DFT results

r²SCAN+rVV10 run on ErFeB (erbium iron boride) (P4/nmm) finished: V/N = 15.1 Å³/atom
the study of a defect (r²SCAN, against HSE06's band edges) run on Ca2AgTaO6 (calcium silver tantalum oxide) (P2_1/m), silver-site zinc finished: E_f(defect) at E_F = (E_V + E_C)/2 for the most favorable chemical potentials = 0.97 eV